First-principles data

- AgLaSeS in R-3m, #166: r2SCAN+rVV10 Ag 4d orbital occupancy per atom 9.9, centroid of the occupied Ag 4d PDOS (E<sub>VBM</sub> = 0) -3.23 eV, La 5d orbital occupancy per atom 1.8, La 4f orbital occupancy per atom 0.2, centroid of the occupied La 4f PDOS (E<sub>VBM</sub> = 0) -1.32 eV, Se 4p orbital occupancy per atom 4.9
- Y<sub>13</sub>La<sub>3</sub>O<sub>24</sub> in C2, #5: r2SCAN O 2p orbital occupancy per atom 4.9, centroid of the occupied O 2p PDOS (E<sub>VBM</sub> = 0) -1.43 eV
- Zn<sub>5</sub>Ir<sub>2</sub>La<sub>5</sub> in C2/m, #12: r2SCAN La 5d orbital occupancy per atom 2.5, E<sub>F</sub>-referenced center of mass of the occupied La 5d partial DOS -1.99 eV, La 4f orbital occupancy per atom 0.2, E<sub>F</sub>-referenced center of mass of the occupied La 4f partial DOS -1.60 eV, Ir 5d orbital occupancy per atom 8.2, E<sub>F</sub>-referenced center of mass of the occupied Ir 5d partial DOS -2.53 eV
- Ta<sub>4</sub>BTe<sub>5</sub> in C2/m, #12: r2SCAN Ta 5d orbital occupancy per atom 4.0, E<sub>F</sub>-referenced center of mass of the occupied Ta 5d partial DOS -2.96 eV, B 2p orbital occupancy per atom 2.7, E<sub>F</sub>-referenced center of mass of the occupied B 2p partial DOS -3.66 eV, Te 5s orbital occupancy per atom 1.8, E<sub>F</sub>-referenced center of mass of the occupied Te 5s partial DOS -11.65 eV
- Cd<sub>2</sub>La<sub>3</sub>Sb<sub>3</sub>O<sub>14</sub> in R-3m, #166: r2SCAN La 5d orbital occupancy per atom 1.1, centroid of the occupied La 5d PDOS (E<sub>VBM</sub> = 0) -2.39 eV, La 4f orbital occupancy per atom 0.2, centroid of the occupied La 4f PDOS (E<sub>VBM</sub> = 0) -1.34 eV, Cd 4d orbital occupancy per atom 9.9, centroid of the occupied Cd 4d PDOS (E<sub>VBM</sub> = 0) -6.13 eV
- GaPd<sub>4</sub>Ca<sub>2</sub>Si<sub>3</sub> in P-4m2, #115: r2SCAN Pd 4d orbital occupancy per atom 9.3, E<sub>F</sub>-referenced center of mass of the occupied Pd 4d partial DOS -3.97 eV, Ga 4s orbital occupancy per atom 1.3, E<sub>F</sub>-referenced center of mass of the occupied Ga 4s partial DOS -6.66 eV, Ga 4p orbital occupancy per atom 2.3, E<sub>F</sub>-referenced center of mass of the occupied Ga 4p partial DOS -3.28 eV
- Ni<sub>3</sub>Sb<sub>4</sub>O<sub>6</sub>F<sub>6</sub> in I-43m, #217: r2SCAN+U Ni 3d orbital occupancy per atom 8.2, centroid of the occupied Ni 3d PDOS (E<sub>VBM</sub> = 0) -1.80 eV, Sb 5s orbital occupancy per atom 1.5, centroid of the occupied Sb 5s PDOS (E<sub>VBM</sub> = 0) -5.40 eV, Sb 5p orbital occupancy per atom 1.5, centroid of the occupied Sb 5p PDOS (E<sub>VBM</sub> = 0) -2.97 eV
- SrAl2Po4 in Cccm: r2SCAN+rVV10 Al 3p orbital occupancy per atom 1.8, centroid of the occupied Al 3p PDOS (E<sub>VBM</sub> = 0) -4.46 eV, Po 6p orbital occupancy per atom 4.6, centroid of the occupied Po 6p PDOS (E<sub>VBM</sub> = 0) -2.02 eV
- ordered Rb<sub>0.25</sub>K<sub>0.75</sub>TlBr<sub>2</sub> in R-3m, #166: r2SCAN+rVV10 Rb 4p orbital occupancy per atom 6.0, centroid of the occupied Rb 4p PDOS (E<sub>VBM</sub> = 0) -9.44 eV, K 3p orbital occupancy per atom 6.0, centroid of the occupied K 3p PDOS (E<sub>VBM</sub> = 0) -12.32 eV, Tl 6s orbital occupancy per atom 2.0, centroid of the occupied Tl 6s PDOS (E<sub>VBM</sub> = 0) -3.37 eV
- C4H14Li2O12P4 in C2/c: r2SCAN+rVV10 H 1s orbital occupancy per atom 0.6, centroid of the occupied H 1s PDOS (E<sub>VBM</sub> = 0) -5.17 eV, C 2p orbital occupancy per atom 3.4, centroid of the occupied C 2p PDOS (E<sub>VBM</sub> = 0) -3.71 eV, P 3p orbital occupancy per atom 1.3, centroid of the occupied P 3p PDOS (E<sub>VBM</sub> = 0) -5.00 eV
- Au<sub>14</sub>AgMg in P4/mmm, #123: r2SCAN Ag 4d orbital occupancy per atom 9.9, E<sub>F</sub>-referenced center of mass of the occupied Ag 4d partial DOS -4.59 eV, Au 5d orbital occupancy per atom 9.8, E<sub>F</sub>-referenced center of mass of the occupied Au 5d partial DOS -4.41 eV
- CuPd<sub>6</sub>Fe<sub>2</sub> in Fmmm, #69: r2SCAN Fe 3d orbital occupancy per atom 6.3, E<sub>F</sub>-referenced center of mass of the occupied Fe 3d partial DOS -4.14 eV, Pd 4d orbital occupancy per atom 9.4, E<sub>F</sub>-referenced center of mass of the occupied Pd 4d partial DOS -3.00 eV, Cu 3d orbital occupancy per atom 9.7, E<sub>F</sub>-referenced center of mass of the occupied Cu 3d partial DOS -2.63 eV